Computed values

1. NaLi2NpBr6 [R3]: r2SCAN+rVV10 formation energy -1.8 eV per atom
2. MnNi2 [I41/amd, #141]: r²SCAN formation energy -0.2 eV per atom
3. K4Ru2OF10 [I4/mmm, #139]: r²SCAN formation energy -2.5 eV per atom
4. Na2U2PuSe6 [C2/m, #12]: r2SCAN+rVV10 formation energy -1.6 eV per atom